DFT results

With r2SCAN, we obtain for Pt₄NiGa (Cmmm, No. 65) (ferromagnetic (110) sheets with alternating magnetization) (remark: doubtful: it includes the strain energy of another functional's geometry) an energy with respect to the ferromagnetically initialized state of 45.14 meV per Ni atom.